Simulation summary

Crystal  Symmetry  Case  Theory  Remark  Result
ruthenium  P63/mmc  ordered alloy with Si substituting for 1 of 16 Ru atoms, neutral Ru15Si cell of symmetry P-6m2, in tension along [0001], other stresses relaxed  r²SCAN  run without spin, though a magnetic state lies lower at the highest stress  lateral strain normal to both the tensile axis and [2-1-10] at 1% elongation -0.3 %; lateral strain normal to both the tensile axis and [2-1-10] at 2.5% elongation -0.6 %; lateral strain normal to both the tensile axis and [2-1-10] at 5% elongation -1.1 %; lateral strain normal to both the tensile axis and [2-1-10] at 7.5% elongation -1.6 %; lateral strain normal to both the tensile axis and [2-1-10] at 8.8% elongation -1.8 %; lateral strain normal to both the tensile axis and [2-1-10] at 10% elongation -2.0 %
germanium  Fd-3m  ordered alloy with C substituting for 1 of 16 Ge atoms, neutral Ge15C cell of symmetry F-43m, in tension along [111], other stresses relaxed  r²SCAN  -  lateral strain normal to both the tensile axis and [1-10] at 1% elongation -0.2 %; lateral strain normal to both the tensile axis and [1-10] at 2.5% elongation -0.4 %; lateral strain normal to both the tensile axis and [1-10] at 5% elongation -0.7 %; lateral strain normal to both the tensile axis and [1-10] at 7.5% elongation -1.0 %; lateral strain normal to both the tensile axis and [1-10] at 10% elongation -1.2 %; lateral strain normal to both the tensile axis and [1-10] at 12.5% elongation -1.4 %
tungsten carbide  P-6m2  WC-type structure, in compression along [10-10], other stresses relaxed  r²SCAN  -  ε_trans along [-12-10] at ε_axial = −0.8% 0.2 %; ε_trans along [-12-10] at ε_axial = −2% 0.6 %; ε_trans along [-12-10] at ε_axial = −4% 1.4 %; ε_trans along [-12-10] at ε_axial = −6% 2.2 %; ε_trans along [-12-10] at ε_axial = −8% 3.2 %; ε_trans along [-12-10] at ε_axial = −10% 4.3 %
zirconium nitride  Fm-3m  under a constant hydrostatic pressure of 8 GPa, in tension along [111], other stresses relaxed, stress and strain counted from the hydrostatic state  r²SCAN  -  lateral strain normal to both the tensile axis and [1-10] at 1% elongation -0.3 %; lateral strain normal to both the tensile axis and [1-10] at 2.5% elongation -0.7 %; lateral strain normal to both the tensile axis and [1-10] at 5% elongation -1.4 %; lateral strain normal to both the tensile axis and [1-10] at 7.5% elongation -2.1 %; lateral strain normal to both the tensile axis and [1-10] at 10% elongation -2.6 %; lateral strain normal to both the tensile axis and [1-10] at 12.5% elongation -3.1 %
AlSb  F-43m  in tension along [111], other stresses relaxed  r²SCAN  -  lateral strain normal to both the tensile axis and [1-10] at 1% elongation -0.2 %; lateral strain normal to both the tensile axis and [1-10] at 2.5% elongation -0.5 %; lateral strain normal to both the tensile axis and [1-10] at 5% elongation -0.9 %; lateral strain normal to both the tensile axis and [1-10] at 7.5% elongation -1.2 %; lateral strain normal to both the tensile axis and [1-10] at 10% elongation -1.5 %; lateral strain normal to both the tensile axis and [1-10] at 12.5% elongation -1.7 %
W  Im-3m  ordered alloy with Te on 1 of 16 W sites, neutral W15Te cell of symmetry Pm-3m, in tension along [100], other stresses relaxed  r²SCAN  -  ε_trans along [010] at ε_axial = +1% -0.3 %; ε_trans along [010] at ε_axial = +2.5% -0.8 %; ε_trans along [010] at ε_axial = +5% -1.6 %; ε_trans along [010] at ε_axial = +7.5% -2.3 %; ε_trans along [010] at ε_axial = +10% -3.1 %; ε_trans along [010] at ε_axial = +12.5% -3.9 %
titanium aluminide  P4/mmm  L10 structure, in compression along [100], other stresses relaxed  r²SCAN  run without spin, though a magnetic state lies lower at the highest stress  ε_trans along [010] at ε_axial = −0.8% 0.3 %; ε_trans along [010] at ε_axial = −2% 0.7 %; ε_trans along [010] at ε_axial = −4% 1.4 %; ε_trans along [010] at ε_axial = −6% 2.1 %; ε_trans along [010] at ε_axial = −8% 2.9 %; ε_trans along [010] at ε_axial = −10% 3.7 %
lithium niobate  R3c  LiNbO3-type structure, in compression along [0001], other stresses relaxed  r²SCAN  past the first instability in r2SCAN  transverse strain ε⊥ orthogonal to [2-1-10] and the load under an applied compressive strain of 16% 4.5 %